Simulation summary

gaseous SbH2(OtBu), name: (tert-butoxo)dihydridoantimony | r2SCAN-D4//ωB97X-D3(BJ) (remark: not checked against measurements) | vertical ionization energy: 9.01 eV | EA_adiab: 0.26 eV | anion vertical electron detachment energy (VEDE): 1.63 eV
gaseous Ga(NH2)(NHtBu)2, name: amidobis(tert-butylamido)gallium | PBE0-D3(BJ)//ωB97X-D3(BJ) | vertical ionization energy: 7.62 eV
gaseous TiCl3(dmae), name: trichloro(2-dimethylaminoethoxo)titanium | r2SCAN-D4//ωB97X-D3(BJ) (remark: not checked against measurements) | vertical ionization energy: 9.48 eV | first adiabatic ionization energy (cation relaxes to a rearranged structure): 7.91 eV | vertical electron affinity (VEA): 1.13 eV | EA_adiab: 1.71 eV | anion vertical electron detachment energy (VEDE): 2.05 eV
gaseous Co(MeCp)(C4H6), name: (butadiene)(methylcyclopentadienyl)cobalt | PBE0-D3(BJ)//ωB97X-D3(BJ) (remark: not checked against measurements; the double hybrid and the other functionals disagree) | vertical ionization energy: 6.57 eV | adiabatic IP: 6.24 eV
gaseous Mo(NtBu)2, name: bis(tert-butylimido)molybdenum | B2GP-PLYP-D3(BJ)//ωB97X-D3(BJ) (remark: not checked against measurements; a ground state's spin is unsure; this method's vertical and adiabatic electronic energies are in an impossible order, so at least one is poor) | vertical ionization energy: 6.09 eV
gaseous BMe3(thf), name: trimethyl(tetrahydrofuran)boron | CCSD(T)//ωB97X-D3(BJ) (remark: not checked against measurements) | vertical ionization energy: 9.58 eV | adiabatic IP: 8.04 eV
gaseous FeBr(CO)3, name: bromotricarbonyliron | CCSD(T)//ωB97X-D3(BJ) (remark: not checked against measurements; a ground state's spin is unsure) | vertical ionization energy: 8.58 eV | vertical electron affinity (VEA): 1.53 eV
gaseous Ni(CO)3(OH2), name: aquatricarbonylnickel | CCSD(T)//ωB97X-D3(BJ) (remark: not checked against measurements; a large triples correction) | vertical ionization energy: 8.16 eV | adiabatic IP: 7.53 eV